{"compound": "ScTiSi", "space_group": "P4/nmm", "method": "SCAN", "mean density of states in a window of roughly ±0.2 eV centred on EF [states/eV per atom]": 0.754}
{"compound": "ScAgSe2", "space_group": "P-3m1", "system": "3 GPa", "method": "DFT-LDA", "cell volume per atom [Å^3/atom]": 19.4}
{"compound": "VPd3", "space_group": "Fmmm", "method": "WC", "total magnetic moment per atom [μB per atom]": 0.12}
{"compound": "FeGaGe", "space_group": "F-43m", "method": "vdW-DF-cx", "remark": "without LO-TO splitting", "highest Γ-point phonon frequency [1/cm]": 234}
{"compound": "high-pressure clinoenstatite (magnesium metasilicate)", "system": "-0.75% biaxial strain parallel to (001)", "method": "GGA-PBEsol", "frequency of the lowest Γ-point optical mode (negative values denote imaginary frequencies) [1/cm]": 160.5}
{"compound": "ordered In0.5Ga0.5F3", "space_group": "R-3", "method": "DFT-LDA", "electron effective mass m* [mₑ]": 0.75}
{"compound": "CoPt4Ni", "space_group": "P4/mmm", "method": "HISS", "mean density of states in a window of roughly ±0.2 eV centred on EF [states/eV per atom]": 0.315, "spin polarization near the Fermi level [%]": -13.77, "largest atomic spin magnetic moment [Bohr magnetons]": 2.506}
{"compound": "Al2Ga4As3Sb3", "space_group": "P3m1", "method": "HSE12", "computed band gap Eg [eV]": 0.77}
{"compound": "Ca2Ir3Si", "space_group": "R-3m", "method": "r²SCAN", "cell volume per atom [Å^3/atom]": 17.2}
{"compound": "Zr6AlSn", "space_group": "P4/mmm", "method": "r²SCAN", "room-temperature resistivity [μΩ cm]": 70.7}
{"compound": "TaIrRhZn", "space_group": "I-4m2", "system": "[001] axis strained uniaxially by +0.75%", "method": "GGA-PBEsol", "cell volume per atom [Å^3/atom]": 14.5}
{"compound": "Ni2PbO4", "space_group": "Fd-3m", "method": "SevenNet-0 (machine-learned potential)", "cell volume per atom [Å^3/atom]": 12.4}